DFT results

monoclinic ZrO2 (space group P2_1/c), hydrogen–scandium complex (H_i–Sc_Zr), charge -1, spin 1/2, about C1 symmetry, nucleus: Zr with 7 O at 2.04 to 2.29 Å, 3.39 Å from the atom with the most spin by HSE06 hybrid DFT (remark: hardly checked against measurements for such a metal; this charge is never the stable one; much of the isotropic part may be the PAW potential's error; the isotropic part is numerically unsure by about 3 MHz; the orbital term is left out, and may be large; the isotropic part lacks core polarization) -> principal ⁹¹Zr hyperfine value (smallest in size) 7.65 MHz, principal ⁹¹Zr hyperfine value (middle in size) 11.3 MHz, principal ⁹¹Zr hyperfine value (largest in size) 13.2 MHz